Compound & Symmetry & Case & Functional & IP [eV] \\
\hline
VNa3O4 & I-42m & (100) face, 10.0 Å thick film & DFT-r2SCAN & 5.56 \\
Al2InP3 & Imm2 & (010) face, 5.9 Å thick film & DFT-r2SCAN & 5.79 \\